Computed values

## amorphous InGaZnO4, O atom (bonded to 1 In, 1 Ga and 2 Zn; 3.55 Å from the defect) at interstitial H (charge +1; as a hydroxyl; nearest metals Zn at 2.5 Å, Ga at 2.5 Å, In at 2.6 Å, Zn at 2.6 Å and In at 2.9 Å)
LAK on r2SCAN geometries results
remark: such values missed their lab check; a learned potential made the glass; includes a lasting rearrangement of the glass
¹⁷O quadrupolar coupling constant C_Q: -1.20 MHz